Computed values

- InAlSeS2 (Cmc21): r2SCAN+rVV10 u_rms(In) along a at 298 K 0.098 Å, r.m.s. amplitude of vibration of indium parallel to the b axis at 298 K 0.123 Å, rms displacement of In along c at 298 K 0.101 Å, u_rms(Al) along a at 298 K 0.096 Å, r.m.s. amplitude of vibration of aluminum parallel to the b axis at 298 K 0.121 Å, rms displacement of Al along c at 298 K 0.093 Å
- ordered CuInTe1.5S0.5 (C2): r2SCAN+rVV10 u_rms(Te) along a at 298 K 0.110 Å, r.m.s. amplitude of vibration of tellurium parallel to the b axis at 298 K 0.108 Å, rms displacement of Te along c at 298 K 0.106 Å, u_rms(S) along a at 298 K 0.107 Å, r.m.s. amplitude of vibration of sulfur parallel to the b axis at 298 K 0.108 Å, rms displacement of S along c at 298 K 0.109 Å